Computed values

Crystal & Case & Functional & Remark & Result \\
\hline
clean C54-TiSi$_2$(001) & surface Ti atom (bonded to 7 Si, and to Ga and C of the adsorbate; level with the adsorbate-free surface's top heavy atom) beside reacted GaMe3 (split into C2H6Ga (on Si and Ti) and CH3 (on Si and Ti)), areal coverage of 0.64 per square nanometer & RPBE ΔSCF on r2SCAN+rVV10 geometries & its lab check passed, but had no case like this; the thin slab distorts; the surface is metastable, as it has a lower form; its calibration, in a metal, may not carry over; other products may be lower & BE(Ti 2p3/2) relative to the Fermi edge with single-line experimental calibration 453.96 eV \\
TiN(111) with NH adsorbed at 100% of the lattice positions that the next N atoms would occupy & - & r2SCAN ΔSCF on r2SCAN+rVV10 geometries & its lab check passed, but had no case like this; an idealized termination; its calibration, in a metal, may not carry over & titanium 2p3/2 photoemission binding energy E$_b$ of the bulk interior line, on a Fermi-referenced scale anchored to one measured line 454.73 eV \\